| Compound | System | Theory | Remark | Mean length of the bonds involved in the stretch [angstrom] |
|---|---|---|---|---|
| Q³ α-cristobalite SiO2(101) surface (4.9 SiOH nm⁻²) | band of the Si-O stretch of OH bonded to La and Si (mixed with the Si-O stretch of OH bonded to Si; the lower in wavenumber of 2 such; one mode per cell) at the reacting site after the step La-O-H* + HfCl4 → La-O-HfCl3* + HCl (earlier: LaCp3 binds at O-H and loses Cp as CpH, then H2O replaces the grafted group's Cp with OH, releasing CpH (twice)), slab model with a cell area of 1.6 nm² | rev-vdW-DF2 | the product may have lower forms | 1.658 |